{"compound": "Na4Y3CrS8", "space_group": "R-3m", "method": "r²SCAN", "net magnetic moment μ [μ_B/atom]": 0.0}
{"compound": "triclinic CeHf7O16", "space_group": "No. 2", "method": "r2SCAN shifted to the HSE06 gap", "direct-transition absorption onset at α = 1 × 10⁴ cm⁻¹ [eV]": 4.00, "calculated E_onset − E_g [eV]": 0.17, "direct-transition absorption onset at α = 10 × 10⁴ cm⁻¹ [eV]": 4.45, "direct-transition absorption coefficient α(589 nm) [per μm]": 0.00, "limiting efficiency of a 0.5-micrometre-thick solar cell based on the direct absorption spectrum [%]": 0.0}